{"compound": "Sn segregated at the Σ5 (310)[001] symmetric tilt grain boundary in fcc Ir", "system": "substituting on the most compressed Ir site, one solute atom per 0.94 nm²", "method": "DFT (r2SCAN)", "remark": "this method missed its lab check", "E_seg relative to a substitutional site in bulk Ir (negative if bound) [eV]": -0.18}